Task: estimate the r2SCAN and r2SCAN+rVV10 result for zirconium pentatelluride (Cm, No. 8).
Answer: maximum polar LO phonon wavenumber 223 cm^-1

Q: What does r2SCAN meta-GGA give for MoN2 (P63/mmc)?
A: The maximum polar LO phonon wavenumber is 774 cm^-1.

Q: What does r2SCAN meta-GGA give for gamma-trizinc bis(orthophosphate) (P2_1/c, No. 14)?
A: The maximum polar LO phonon wavenumber is 1167 cm^-1.

Task: estimate the r2SCAN and HSE06 result for In2CrTeO8 (Cmmm).
Answer: maximum polar LO phonon wavenumber 836 cm^-1